Calculated properties

r2SCAN+rVV10 gives a polar o-phase (Pca21) ZrO2 (011) film with 8 layers of metal ions and vacuum on both sides (bulk P ∥ c, 1×2 cell, 1 × [F⁻(ads) on the +P face, substitutional F_O on the −P face] per 76 Å² cell) (remark: not checked against measurements; it may have no barrier to the lower form; only metastable) a Δd_1,2/d_bulk (cation layers counted from the positive-polarization face) of -18.6 %, a Δd_2,3/d_bulk (cation layers counted from the positive-polarization face) of 9.0 %, a Δd_3,4/d_bulk (cation layers counted from the positive-polarization face) of -1.3 %, a Δd_4,5/d_bulk (cation layers counted from the positive-polarization face) of 3.1 %, a Δd_5,6/d_bulk (cation layers counted from the positive-polarization face) of -2.3 % and a Δd_6,7/d_bulk (cation layers counted from the positive-polarization face) of 9.0 %.

r2SCAN+rVV10 predicts that a free-standing (100) film of 8 cation layers cut from tetragonal (P42/nmc) HfO2 (indexed on a 3.6 × 3.6 × 5.2 Å cell, with 1 HF taken up on each face per 37 Å² cell) (remark: not checked against measurements; it may have no barrier to the lower form; only metastable) has an interlayer relaxation between cation layers 1 and 2 relative to the bulk (numbered from the surface, averaged over both faces) of -18.7 %, an interlayer relaxation between cation layers 2 and 3 relative to the bulk (numbered from the surface, averaged over both faces) of 13.7 %, an interlayer relaxation between cation layers 3 and 4 relative to the bulk (numbered from the surface, averaged over both faces) of -8.0 % and an interlayer relaxation between cation layers 4 and 5 relative to the bulk (numbered from the surface, averaged over both faces) of 7.7 %.

r2SCAN+rVV10 predicts that an unsupported 5-cation-layer Hf0.5Zr0.5O2 (111) slab cleaved from the monoclinic P21/c phase (Hf and Zr ordered in alternating planes, 4 × (O → 2 F) per face per 49 Å² surface cell) (remark: not checked against measurements) has an expansion (+) or contraction (−) of the 1–2 cation layer spacing relative to bulk (numbering starts at the face with the higher vacuum level) of 2.9 %, an expansion (+) or contraction (−) of the 2–3 cation layer spacing relative to bulk (numbering starts at the face with the higher vacuum level) of 0.1 %, an expansion (+) or contraction (−) of the 3–4 cation layer spacing relative to bulk (numbering starts at the face with the higher vacuum level) of 0.1 % and an expansion (+) or contraction (−) of the 4–5 cation layer spacing relative to bulk (numbering starts at the face with the higher vacuum level) of 0.3 %.